First-principles data

- MgAl2O4 spinel (Fd-3m), P on O's site, in the growth that favours it most, with chemical potentials relative to the elements of -0.18 eV for P and -4.73 eV for O: r²SCAN with HSE06 band edges (remark: an unsure finite-size correction; not checked against measurements) defect formation energy at the valence band maximum (q = +3) -3.47 eV
- gaseous AlMe(NH2)2, name: diamido(methyl)aluminium: G0W0@ωB97X-D3(BJ)//ωB97X-D3(BJ) BE of occupied level 1 (levels counted from the highest, degeneracies grouped) 9.4 eV
- dinickel silicide (Pnma), suspended (010)-oriented film, 0.74 nm in thickness,, 4 atomic layers: RPBE on rescaled r²SCAN geometries (remark: not checked against measurements) per-atom excess energy E_exc vs. bulk (0 K) 0.329 eV per atom, energy relative to bulk, normalised to the nominal surface area (T = 0 K) 1.76 J/m^2
- non-crystalline In–Ga–Zn oxide with [In]:[Ga]:[Zn] = 1:1:2, H atom (of a hydroxyl; nearest O at 0.979 and 2.00 Å; its O has Ga at 2.07 Å (which has 5 O), In at 2.12 Å (4 O)) at interstitial H (charge +1; as a hydroxyl; nearest metals Ga at 2.5 Å, In at 2.6 Å, In at 2.7 Å, Ga at 2.9 Å and Zn at 3.0 Å): r²SCAN (remark: such values missed their lab check, which had only other elements; a learned potential made the glass) C_Q(²H) 0.255 MHz, EFG tensor asymmetry 0.07